Within HSE06-D3(BJ)//r2SCAN+rVV10, the reaction N-H* + MoCl5 → N-MoCl4* + HCl on 2×1 reconstruction of Si(100) with one NH2 and one H coadsorbed on each dimer and NH2 at the same end of every dimer in a row (1.18 nm² surface unit cell) (remark: not checked against measurements; its electronic state is in doubt; other bonds change too; the adsorbed by-product has given its proton to another atom) is found to have a product desorption energy of 1.54 eV. The reaction Ru(tmm)(CO)3 → Ru(tmm)(CO)2* + CO (Ru(tmm)(CO)3 = tricarbonyl(trimethylenemethane)ruthenium) on bare amorphous HfO2 (1.19 nm² cell) was studied in r2SCAN+rVV10 (remark: one patch of a glass that a learned potential made), where its product desorption energy equals 0.35 eV. Within optB88-vdW//r2SCAN+rVV10, the reaction O-H* + Mn(EtCp)2 → O-Mn(EtCp)* + EtCpH (Mn(EtCp)2 = bis(ethylcyclopentadienyl)manganese) on methylated amorphous SiO2 with 2.8 × 10¹⁴ Si-CH3/cm² and 1.4 × 10¹⁴ OH/cm² (SiOCH model) (1.45 nm² surface unit cell) (remark: not checked against measurements; one patch of a glass that a learned potential made; the slab may have a lower form) is found to have a product desorption energy of 1.03 eV. The reaction C5H4N* + H2 → pyridine + H* at a full inhibitor layer of pyridine (bound by pyridine → C5H4N* + ½ H2; 4.2 per nm²) on bare Pt(111) slab (1.67 nm² surface unit cell) was studied in r2SCAN+rVV10 (remark: this method missed its lab check on layers' densities and losses), where its product desorption energy equals 1.14 eV. The reaction Mo(C6H6)2 → Mo(C6H6)* + C6H6 on native oxide of Co metal (wurtzite CoO(0001) model, 5.7 bridging OH groups per nm²) (1.40 nm² surface unit cell) was studied in r2SCAN+rVV10 (remark: not checked against measurements), where its product desorption energy equals 0.02 eV. Within r2SCAN+rVV10, the reaction Ru(dmbd)(CO)3 → Ru(dmbd)(CO)2* + CO (Ru(dmbd)(CO)3 = tricarbonyl(2,3-dimethylbutadiene)ruthenium) on bare noncrystalline Al2O3 (1.11 nm² surface unit cell) (remark: one patch of a glass that a learned potential made) is found to have a product desorption energy of 0.38 eV.